Calculations on the reaction HF* + O* → OH* + F* on Co(0001) with rev-vdW-DF2 (remark: not checked against measurements) yield an energy of reaction with all species adsorbed separately of -0.58 eV.